DFT results

Task: estimate the DFT (LDA) result for Al1 As1 Ga1 In1 P2 (C2221).
Answer: ΔH_mix relative to In2GaAsP2 (I-4m2) and Al2GaAsP2 (I-4m2) -1.622 meV atom⁻¹ and maximum phonon frequency at Γ (simulation cell) 427.7 cm^-1